Si-doped cubic BN (F-43m) with 6.25% of the B sites substituted (5.3×10²¹ cm⁻³), periodic array of neutral dopants, at the undoped r2SCAN lattice, no spin-orbit coupling by TASK on r2SCAN geometries (remark: not checked against measurements) => free electrons per dopant 1